| Crystal | System | Method | Remark | Result |
|---|---|---|---|---|
| layer of Co adatoms on the Co/Si-terminated (110) surface of CoSi2 | 1.21 nm² surface supercell | rev-vdW-DF2 | not checked against measurements; lies above a mixture of thinner and denser layers in rev-vdW-DF2 | mean formation energy per adsorbate (7.4 per nm², against Co(s)) -0.29 eV; mean formation energy per adsorbate (12.4 per nm², against Co(s)) 0.14 eV |
| AlCl3/Mo(110), clean surface | 0.89 intact molecules per nm² | rev-vdW-DF2 | at best metastable, as a reacted form is lower in r2SCAN+rVV10 | shortest bond from adsorbate Al to surface Mo 2.60 Å |